DFT results

According to r2SCAN, the (0001) facet of NaU2Hf4P7 (sodium uranium hafnium phosphide) (P63/mmc, hexagonal) has a work function of 1.71 eV. According to r2SCAN, the (01-12) facet of Ti-Ru-Ga compound TiRu4Ga5 (P-3m1, trigonal) has a work function of 4.53 eV. At the r2SCAN level, the (10-10) facet of Zr3Ta2N4 (zirconium tantalum nitride) (P63/mmc, hexagonal) shows a work function of 3.71 eV. At the r2SCAN level, the (150) facet of MnIrB (manganese iridium boride) (Cmcm, orthorhombic) shows a work function of 4.92 eV.